Calculated properties

Task: estimate the r2SCAN+U+rVV10 result for FrFeI3 (space group C2/c).
Answer: DOS effective mass md* of the conduction band 5.3 m₀, NC (300 K) 3.1e+20 cm^-3, CB1–CB2 separation within the CBM spin channel 0.00 eV, effective hole mass 1.9 m₀, effective hole mass for density of states calculations 3.7 m₀ and effective density of states in the valence band at 300 K 1.8e+20 cm^-3